V4AuSiC2 (11-20) (space group P-6m2), 7.3 Å film
functional: rMS-RPBEl
workfunction: 3.90 eV

Ti3C2O (010) (space group C2/m), 9.1 Å film
functional: LDA
density of states within about 0.2 eV of the Fermi energy: 0.505 states/eV per atom

IrRhZnSi (space group F-43m)
functional: GGA-PBEsol
density of states within about 0.2 eV of the Fermi energy: 0.470 states/eV per atom
average v_F: 3.955 10⁵ m/s
shear modulus (VRH average): 58.96 GPa
Hill-averaged Young's modulus: 164.1 GPa
stiffness matrix element C11: 302.5 GPa
stiffness matrix element C12: 226.2 GPa

U2PtC2 (110) (space group I4/mmm), 7.4 Å film
functional: GGA-PBEsol
density of states within about 0.2 eV of the Fermi energy: 1.999 states/eV per atom
spin polarisation near the Fermi level: 70.62 %
maximum local spin moment: 1.170 Bohr magnetons

HfTiV2Se8 (space group C2/m)
functional: vdW-DF-cx
net magnetization: 0.19 μB/atom

RbIrPoO6 (space group P312), neutral Po interstitial, 27-atom cell
functional: LDA
total magnetic moment per cell: 2 Bohr magnetons
maximum local spin moment: 0.356 Bohr magnetons

WSiC2 (space group R3m)
functional: HSE
density of states within about 0.4 eV of the Fermi energy: 0.282 states/eV per atom

Ti3Sb (space group Pm-3m), (111) surface, 9.5 Å film
functional: LDA
density of states within about 0.2 eV of the Fermi energy: 1.294 states/eV per atom

Ti4GaC2Se (space group P-6m2)
functional: PET-MAD-S 1.6 (machine-learned potential)
stiffness matrix element C44: 126.9 GPa
Poisson's ratio from the Hill-averaged bulk and shear moduli: 0.184
polycrystalline longitudinal sound velocity: 7.210 km s⁻¹
transverse sound velocity v_t of the polycrystalline aggregate: 4.488 km s⁻¹
Debye temperature (elastic): 617.4 K

Zn2SnSe3S (space group Cm)
functional: r²SCAN
average electron effective mass: 0.17 m0

Cu2In2Te3S (space group C2)
functional: PET-OMat-S (machine-learned potential)
transverse sound velocity v_t of the polycrystalline aggregate: 1.865 km s⁻¹
Debye temperature (elastic): 203.4 K

LaNi2Al3 (space group P6/mmm), v_Ni⁰ defect, 54-atom cell, from the pure elements
functional: HSE
remark: doubtful: it includes the strain energy of another functional's geometry
E_form: 1.38 eV

Pb7SnS6Se2 (space group P2/m)
functional: HSE
calculated widest band gap in the vicinity of the Fermi level: 0.555 eV
calculated gap between the highest occupied and lowest unoccupied levels: 0.555 eV

TiIr2RhAl4 (space group R-3m), (11-20) surface, 10.7 Å film
functional: r²SCAN
remark: not the ground state
workfunction: 4.61 eV

orthorhombic Cu2GeSe3 (space group Imm2), Ga_Ge defect, 1 in 5
functional: GGA-PBEsol
remark: doubtful: it relaxed to a cell whose proportions differ from the given one's by over 8%
density of states within about 0.4 eV of the Fermi energy: 0.241 states/eV per atom

PdZn8 (space group I4/mmm), Mg_Zn defect (next to 2 Pd and 10 Zn), 1 in 24
functional: r²SCAN
unit cell dimension a: 8.195 angstrom
unit-cell parameter c: 3.774 angstrom
avg. dopant–NN distance (12 neighbors): 2.744 angstrom
relative change in volume per atom: 1.362 %